Within r2SCAN, the rhombohedral PdAu (11$\bar{2}$0) surface [R$\bar{3}$m] (8.5 Å thick layer) is found to have a density of states within about 0.2 eV of the Fermi energy of 0.930 states/eV per atom. the monoclinic ordered MnSi$_{0.5}$Ge$_{0.5}$ (100) surface [P2$_{1}$] (13.8 Å thick layer) was studied in r2SCAN, where its density of states within about 0.2 eV of the Fermi energy equals 0.445 states/eV per atom, its spin polarisation of the electronic states near the Fermi level equals -29.85 % and its largest on-site spin moment equals 3.213 μ_B. the rhombohedral TiNbRu$_{4}$Al$_{2}$ (10$\bar{1}$0) surface [R$\bar{3}$m] (3.7 Å thick layer) was studied in r2SCAN, where its density of states within about 0.2 eV of the Fermi energy equals 0.808 states/eV per atom. A film, in (010) orientation, of CaSb$_{2}$ (calcium diantimonide) (film thickness ~9 Å) was studied in PBEsol (remark: doubtful), where its density of states within about 0.2 eV of the Fermi energy equals 0.490 states/eV per atom. Within PBEsol, the orthorhombic Na$_{2}$CuO$_{2}$ (010) surface [Immm] (9.1 Å thick layer) is found to have a density of states within about 0.2 eV of the Fermi energy of 0.288 states/eV per atom, a spin polarisation of the electronic states near the Fermi level of 4.35 % and a largest on-site spin moment of 0.421 μ_B. The (100) surface of SiC [Ama2] (5.7 Å film) was studied in PBEsol, where its density of states within about 0.2 eV of the Fermi energy equals 0.344 states/eV per atom. the D019 WCo$_{3}$ (0001) surface [P6$_{3}$/mmc] (8.1 Å thick layer) was studied in PBE, where its density of states within about 0.2 eV of the Fermi energy equals 0.950 states/eV per atom, its spin polarisation of the electronic states near the Fermi level equals -48.67 % and its largest on-site spin moment equals 0.624 μ_B. Within PBEsol, the monoclinic AlBP$_{2}$ (100) surface [C2/m] (11.7 Å thick layer) is found to have a density of states within about 0.2 eV of the Fermi energy of 0.217 states/eV per atom. Within PBE+SOC, a film, in (010) orientation, of WZrSi$_{2}$ (thickness: approx. 10 Å, indexing: ordered cell, substitution: Ta for outermost Zr) is found to have a density of states within about 0.2 eV of the Fermi energy of 0.871 states/eV per atom. Within PBEsol, the tetragonal NaAlGe (100) surface [P4/nmm] (12.4 Å thick layer) is found to have a density of states within about 0.2 eV of the Fermi energy of 0.100 states/eV per atom. Within PBE, a (110)-oriented surface of tetragonal WP (tungsten phosphide) [I4$_{1}$md] (5.7 Å thick layer) is found to have a density of states within about 0.2 eV of the Fermi energy of 0.768 states/eV per atom. Within vdW-DF-C09, the orthorhombic ReCoP (010) surface [Pnma] (5.7 Å thick layer) is found to have a density of states within about 0.2 eV of the Fermi energy of 1.148 states/eV per atom.